{"formula": "hafnium germanate", "sg": "Cmmm", "xc": "PW91", "hole mass (harmonic mean over directions) [m_e]": 1.668}
{"formula": "Ca4HfN4", "sg": "P-1", "xc": "DFT (PBEsol)", "remark": "doubtful", "hole mass (harmonic mean over directions) [m_e]": 2.112}
{"formula": "ScHf2TaO8", "sg": "I-4", "case": "+2% (001) biaxial strain", "xc": "DFT (PBE)", "remark": "doubtful", "hole mass (harmonic mean over directions) [m_e]": 1.660}
{"formula": "Sn5Ge3O8", "sg": "Cm", "xc": "rVV10", "remark": "doubtful", "hole mass (harmonic mean over directions) [m_e]": 3.179}
{"formula": "B3 silver bromide", "case": "+1% (001) biaxial strain", "xc": "DFT (PBE)", "hole mass (harmonic mean over directions) [m_e]": 0.593, "energy relative to the unstrained cell [meV/atom]": 0.229, "mean in-plane stress, positive in tension [GPa]": 0.123, "experiment": "unstrained AgBr (Fm-3m): hole mass = 1.71 m_e (single crystal, polaron mass; one of two values from band anisotropy, cyclotron resonance)"}
{"formula": "In5P4As", "sg": "I-4m2", "xc": "DFT (PBE)", "remark": "doubtful: the gap is so narrow that the bands may be inverted", "hole mass (harmonic mean over directions) [m_e]": 0.053}
{"formula": "Be3ZnS3Se", "sg": "R3m", "xc": "PBE+D3", "hole mass (harmonic mean over directions) [m_e]": 0.442}
{"formula": "zinc-blende tin carbide", "xc": "DFT-LDA", "hole mass (harmonic mean over directions) [m_e]": 0.181}